crystal	symmetry	functional	calculated direct band gap [eV]
Ag2GeO3	Pbcm	HSE06	1.63
SrO2	I4/mmm	HSE06	4.67